formula & symmetry & system & functional & remark & result & measured \\
\hline
C2 Ga1 V1 & No. 186 & (11$\bar{2}$0) surface plane, 4.9 Å thick film & LDA & - & valence band maximum below the vacuum level 4.72 eV & - \\
Mo1 S1 Te1 & No. 160 & - & PBE+D3(BJ) & - & electron band mass 0.56 m0 & - \\
Co2 Si2 Zr1 & No. 139 & (100) surface plane, 3.7 Å thick film & LDA & - & mean density of states in a window of roughly ±0.2 eV centred on E$_F$ 0.888 states/eV per atom & - \\
Cl6 Cs1 K1 Sn1 & No. 216 & - & PET-MAD-S 1.6 (machine-learned potential) & doubtful: the cell and its end members may not have kept one structure & mixing energy relative to Cs$_2$SnCl$_6$ and K$_2$SnCl$_6$ in the Fm$\bar{3}$m structure 6.142 meV/atom & - \\
InBAlAs3 & Imm2 & (100) surface, 9.6 Å film & LDA & doubtful: it includes the strain energy of another functional's geometry & surface energy γ 0.69 J/m2 & - \\
ordered Ba$_{0.1}$Sr$_{0.1}$Ca$_{0.8}$ & No. 83 & (110) surface plane, 18.6 Å thick film & r2SCAN & doubtful: it includes the strain energy of another functional's geometry & surface energy γ 0.57 J/m2 & - \\
ordered Ge$_{0.25}$Si$_{0.75}$ & No. 12 & (001) surface plane, H-terminated 6.7 Å slab & HSE06@PBE & - & computed minimum vertical band gap 2.590 eV & - \\
Ba1 Cl8 La2 & No. 12 & (100) surface plane, 12.6 Å thick film & PBEsol & - & surface energy γ 0.21 J/m2 & - \\
S7 Se1 Sn2 Zr2 & No. 156 & - & PBE+D3(BJ) & - & G$_{VRH}$ 22.90 GPa; Hill-averaged Young's modulus 57.18 GPa; elastic constant C$_{11}$ 128.0 GPa; elastic constant C$_{12}$ 30.43 GPa & - \\
Ca4 Hf1 Te12 Zr3 & No. 2 & - & PET-MAD-S 1.6 (machine-learned potential) & - & volume per atom 31.2 Å³/atom & - \\
Cd2 Mg2 S3 Se1 & No. 25 & Bi substituting for Mg (next to 4 S), x_Bi = 25% & r2SCAN & doubtful & net spin magnetic moment per cell 1 μB & - \\
In & I4/mmm & (110) surface, 12.2 Å film & PET-OMat-S (machine-learned potential) & - & surface energy γ 0.30 J/m2 & In (I4/mmm): mean surface energy 0.63 J/m² (generally measured just below the melting point) \\